Simulation summary

formula  system  theory  remark  result
a-GaZnO (Ga:Zn = 1:5)  O atom (bonded to 4 Zn at 1.92 to 2.04 Å), no defects, quench #5  HSE06 on r2SCAN geometries  such values missed their lab check; a learned potential made the glass  quadrupole coupling C_Q of ¹⁷O 3.01 MHz
underdense amorphous InGaZnO$_4$ of density 5.24 g/cm³  O atom (bonded to 1 In, 1 Ga and 1 Zn; 3.35 Å from the defect) at an O vacancy with one H 2.5 Å away (charge -1; as H on metal; the missing O was bonded to 2 In and 2 Zn; the metals nearest to the vacant site are In at 1.7 Å, Zn at 1.8 Å, In at 2.1 Å, Zn at 2.3 Å and Ga at 3.4 Å)  DFT-r2SCAN  such values missed their lab check; a learned potential made the glass; it may ionize in a larger cell; metals trap two of the electrons, and in HSE06 such forms are almost never as stable as charge +1; the sign means little, as η is near 1  quadrupole coupling C_Q of ¹⁷O -3.19 MHz; field-gradient asymmetry η 0.96
a-InZnO (In:Zn = 5:1)  O atom (bonded to 4 In at 2.10 to 2.34 Å), no defects, quench #4  DFT-r2SCAN  such values missed their lab check; a learned potential made the glass  quadrupole coupling C_Q of ¹⁷O 2.47 MHz; field-gradient asymmetry η 0.36
a-InZnO (In:Zn = 1:2)  O atom (bonded to 3 In; 3.75 Å from the defect) at an O vacancy holding one H (charge -1; as H on metal; the missing O was bonded to 2 In and 2 Zn; nearest metals Zn at 1.9 Å, In at 1.9 Å, Zn at 2.4 Å, In at 2.6 Å and Zn at 3.0 Å)  DFT-r2SCAN  such values missed their lab check; a learned potential made the glass; it may ionize in a larger cell; metals trap two of the electrons, and in HSE06 such forms are almost never as stable as charge +1  quadrupole coupling C_Q of ¹⁷O 4.01 MHz; field-gradient asymmetry η 0.71
a-GaZnO (Ga:Zn = 2:1)  O atom (bonded to 2 Ga and 1 Zn; to 2 Ga and 2 Zn without the defect; 2.90 Å from the defect) at an O vacancy (charge 0; the missing O was bonded to 2 Ga and 1 Zn; nearest metals Ga at 1.4 Å, Ga at 1.6 Å, Zn at 2.4 Å, Ga at 3.1 Å and Ga at 3.3 Å)  LAK on r2SCAN geometries  such values missed their lab check; a learned potential made the glass  quadrupole coupling C_Q of ¹⁷O 4.03 MHz
a-InGaO (In:Ga = 1:1)  O atom (bonded to 2 In and 1 Ga; 3.47 Å from the defect) at interstitial H (charge -1; as a hydroxyl; nearest metals Ga at 2.3 Å, In at 2.6 Å, In at 2.7 Å, Ga at 2.7 Å and Ga at 2.7 Å)  DFT-r2SCAN  such values missed their lab check; a learned potential made the glass; metals trap two of the electrons, and in HSE06 such forms are almost never as stable as charge +1; includes a lasting rearrangement of the glass  quadrupole coupling C_Q of ¹⁷O 2.89 MHz; field-gradient asymmetry η 0.71
amorphous In$_2$O$_3$  O atom (bonded to 4 In at 2.12 to 2.25 Å), no defects, quench #7  DFT-r2SCAN  such values missed their lab check; a learned potential made the glass  quadrupole coupling C_Q of ¹⁷O 1.36 MHz; field-gradient asymmetry η 0.74
amorphous In-Ga-Zn oxide (In:Ga:Zn = 1:4:1)  O atom (bonded to 2 Ga and 1 Zn; 2.62 Å from the defect) at an O vacancy holding two H (charge +2; as one H on metal and a hydroxyl; the missing O was bonded to 3 Ga; nearest metals Ga at 1.5 Å, Zn at 2.9 Å, Ga at 3.0 Å, Ga at 3.0 Å and Ga at 3.0 Å)  DFT-r2SCAN  such values missed their lab check; a learned potential made the glass; includes a lasting rearrangement of the glass  quadrupole coupling C_Q of ¹⁷O 5.02 MHz; field-gradient asymmetry η 0.14
amorphous In-Ga-Zn oxide (In:Ga:Zn = 2:1:3)  O atom (bonded to 1 In, 1 Ga and 1 Zn; 2.87 Å from the defect) at an O vacancy (charge 0; the missing O was bonded to 2 In, 1 Ga and 1 Zn; nearest metals In at 2.3 Å, In at 2.4 Å, Zn at 2.5 Å, Ga at 3.0 Å and Zn at 3.2 Å)  LAK on r2SCAN geometries  such values missed their lab check; a learned potential made the glass  quadrupole coupling C_Q of ¹⁷O 4.71 MHz
a-InGaO (In:Ga = 1:5)  O atom (bonded to 3 Ga; 2.66 Å from the defect) at interstitial H (charge -1; as H on metal; nearest metals Ga at 1.5 Å, Ga at 3.0 Å, Ga at 3.0 Å, Ga at 3.2 Å and Ga at 3.3 Å)  DFT-r2SCAN  such values missed their lab check; a learned potential made the glass; usually not the lowest form at this charge  quadrupole coupling C_Q of ¹⁷O 7.20 MHz; field-gradient asymmetry η 0.24
a-InZnO (In:Zn = 2:1)  O atom (bonded to 2 In and 1 Zn; 3.37 Å from the defect) at interstitial H (charge -1; as a hydroxyl; nearest metals In at 2.4 Å, In at 2.5 Å, Zn at 2.6 Å, In at 2.7 Å and In at 2.8 Å)  DFT-r2SCAN  such values missed their lab check; a learned potential made the glass; it may ionize in a larger cell; metals trap two of the electrons, and in HSE06 such forms are almost never as stable as charge +1; includes a lasting rearrangement of the glass  quadrupole coupling C_Q of ¹⁷O 3.46 MHz; field-gradient asymmetry η 0.52
a-GaZnO (Ga:Zn = 1:1)  O atom (bonded to 2 Ga and 2 Zn; to 2 Ga and 1 Zn without the defect; 3.11 Å from the defect) at interstitial H (charge -1; as a hydroxyl; nearest metals Zn at 2.2 Å, Zn at 2.4 Å, Ga at 2.5 Å, Ga at 3.0 Å and Ga at 3.0 Å)  DFT-r2SCAN  such values missed their lab check; a learned potential made the glass; metals trap two of the electrons; includes a lasting rearrangement of the glass  quadrupole coupling C_Q of ¹⁷O -3.16 MHz; field-gradient asymmetry η 0.48
amorphous Ga$_2$O$_3$  O atom (bonded to 3 Ga at 1.85 to 1.91 Å), no defects, quench #8  DFT-r2SCAN  such values missed their lab check; a learned potential made the glass  quadrupole coupling C_Q of ¹⁷O 4.75 MHz; field-gradient asymmetry η 0.23
a-InGaO (In:Ga = 2:1)  O atom (bonded to 4 In; 3.55 Å from the defect) at an O vacancy (charge +2; the missing O was bonded to 2 In and 1 Ga; nearest metals Ga at 1.9 Å, In at 2.5 Å, In at 2.8 Å, In at 3.2 Å and In at 3.6 Å)  HSE06 on r2SCAN geometries  such values missed their lab check; a learned potential made the glass; includes a lasting rearrangement of the glass  quadrupole coupling C_Q of ¹⁷O -2.15 MHz
a-GaZnO (Ga:Zn = 5:1)  O atom (bonded to 3 Ga; 2.39 Å from the defect) at an O vacancy holding two H (charge 0; as two H on metals; the missing O was bonded to 3 Ga; nearest metals Ga at 1.7 Å, Ga at 1.9 Å, Ga at 2.1 Å, Zn at 2.9 Å and Ga at 3.0 Å)  LAK on r2SCAN geometries  such values missed their lab check; a learned potential made the glass  quadrupole coupling C_Q of ¹⁷O 4.22 MHz
amorphous In-Ga-Zn-O (In:Ga:Zn = 1:3:2)  O atom (bonded to 2 In and 2 Ga at 1.89 to 2.32 Å), no defects, quench #6  DFT-r2SCAN  such values missed their lab check; a learned potential made the glass  quadrupole coupling C_Q of ¹⁷O -2.98 MHz; field-gradient asymmetry η 0.69
a-GaZnO (Ga:Zn = 1:2)  O atom (bonded to 2 Ga and 1 Zn at 1.86 to 2.01 Å), no defects, quench #7  DFT-r2SCAN  such values missed their lab check; a learned potential made the glass  quadrupole coupling C_Q of ¹⁷O 6.18 MHz; field-gradient asymmetry η 0.20
amorphous In-Ga-Zn-O (In:Ga:Zn = 2:3:1)  O atom (bonded to 1 In and 2 Ga; to 2 In and 2 Ga without the defect; 3.83 Å from the defect) at interstitial H (charge +1; as a hydroxyl; nearest metals Zn at 2.5 Å, Ga at 2.6 Å, In at 2.6 Å, In at 2.7 Å and In at 2.7 Å)  HSE06 on r2SCAN geometries  such values missed their lab check; a learned potential made the glass  quadrupole coupling C_Q of ¹⁷O 4.97 MHz
a-InGaO (In:Ga = 1:2)  O atom (bonded to 4 In; 3.66 Å from the defect) at interstitial H (charge -1; as a hydroxyl; nearest metals In at 2.5 Å, In at 2.5 Å, Ga at 2.5 Å, Ga at 2.6 Å and In at 2.6 Å)  LAK on r2SCAN geometries  such values missed their lab check; a learned potential made the glass; metals trap two of the electrons, and in HSE06 such forms are almost never as stable as charge +1  quadrupole coupling C_Q of ¹⁷O 2.70 MHz
amorphous In-Ga-Zn-O (In:Ga:Zn = 3:2:1)  O atom (of a hydroxyl; neighbours Ga at 1.90 Å (which has 4 O), Zn at 2.00 Å (5 O); H at 1.000 Å; 1.0 Å from the defect) at interstitial H (charge +1; as a hydroxyl; nearest metals Ga at 2.2 Å, Ga at 2.4 Å, Zn at 2.5 Å, In at 3.0 Å and In at 3.0 Å)  LAK on r2SCAN geometries  such values missed their lab check; a learned potential made the glass  quadrupole coupling C_Q of ¹⁷O 5.75 MHz; field-gradient asymmetry η 0.62
amorphous In-Ga-Zn-O (In:Ga:Zn = 5:1:6)  O atom (bonded to 1 Ga and 2 Zn; 3.88 Å from the defect) at interstitial H (charge -1; as a hydroxyl; nearest metals Zn at 2.4 Å, In at 2.4 Å, Zn at 2.4 Å, In at 2.5 Å and Zn at 2.9 Å)  LAK on r2SCAN geometries  such values missed their lab check; a learned potential made the glass; the structure isn't a minimum in HSE06; it may ionize in a larger cell; metals trap two of the electrons, and in HSE06 such forms are almost never as stable as charge +1  quadrupole coupling C_Q of ¹⁷O 5.11 MHz
a-InGaO (In:Ga = 3:1)  O atom (bonded to 1 In and 2 Ga; 3.04 Å from the defect) at an O vacancy (charge +2; the missing O was bonded to 3 In and 1 Ga; nearest metals Ga at 2.0 Å, In at 2.3 Å, In at 2.7 Å, In at 2.8 Å and In at 3.1 Å)  HSE06 on r2SCAN geometries  such values missed their lab check; a learned potential made the glass  quadrupole coupling C_Q of ¹⁷O 5.80 MHz
amorphous In-Ga-Zn-O (In:Ga:Zn = 1:1:4)  O atom (bonded to 1 In, 1 Ga and 1 Zn; 2.65 Å from the defect) at interstitial H (charge +1; as a hydroxyl; nearest metals Zn at 2.3 Å, Ga at 2.6 Å, Ga at 2.7 Å, In at 2.9 Å and Zn at 2.9 Å)  LAK on r2SCAN geometries  such values missed their lab check; a learned potential made the glass  quadrupole coupling C_Q of ¹⁷O 4.31 MHz
amorphous In-Zn oxide (In:Zn = 1:5)  O atom (bonded to 1 In and 2 Zn; 3.78 Å from the defect) at interstitial H (charge +1; as a hydroxyl; nearest metals Zn at 2.4 Å, Zn at 2.5 Å, Zn at 2.5 Å, Zn at 2.6 Å and Zn at 2.6 Å)  LAK on r2SCAN geometries  such values missed their lab check; a learned potential made the glass; includes a lasting rearrangement of the glass  quadrupole coupling C_Q of ¹⁷O 3.19 MHz